Computed values

| Formula | Symmetry | Method | Remark | Energy of mixing from TaGe2 and NbGe2 in the P6222 structure [meV/atom] |
|---|---|---|---|---|
| Ta2NbGe6 | C222 | PBE+rVV10L | doubtful: it includes the strain energy of another functional's geometry | -1.175 |